DFT results

Formula & Symmetry & Method & Result \\
\hline
Ba2MgAu4Si3 & P-4m2 & r²SCAN & atomic volume 21.9 Å3/atom \\
CdMgSi₂P₄ & I4̄, #82 & r2SCAN shifted to the HSE06 gap & computed onset–gap separation (E_onset − E_gap) 0.55 eV; energy at which direct absorption first reaches 10 per micrometre 3.23 eV; direct optical absorption coefficient α at λ = 589 nm 0.00 per μm; ideal PCE at 0.5 μm absorber thickness (direct transitions only) 8.3 % \\
LaSe₂ & P2₁/c, #14 & r2SCAN+rVV10 & energy offset between the first and second valence bands 0.00 eV \\
Sc2Zn4Al3 & Cmce & r²SCAN & resistivity–mean free path product along the worst axis 24.2 ×10⁻¹⁶ Ω m² \\
ZnNi₆Y₁₂ & Im3̄, #204 & r²SCAN & mean Bader effective charge QB of Y 1.22 e; mean Bader effective charge QB of Ni -1.82 e; mean Bader effective charge QB of Zn -2.29 e \\
La3BiNSe & P21/m & r2SCAN+rVV10 & 400–700 nm absorption cross section per volume of a sphere in water in the small-particle limit 12 μm²/μm³; 700–1350 nm absorption cross section per volume of a sphere in water in the small-particle limit 6.7 μm²/μm³ \\
SrPbCl4 & I41/amd & HSE06 & computed energy band gap 5.03 eV \\
Zn₂Te₂O₇ & P1, #1 & HSE06 & computed Eg (direct) 3.30 eV; computed band gap with SOC 3.17 eV; computed lowest direct bandgap including spin-orbit interaction 3.30 eV \\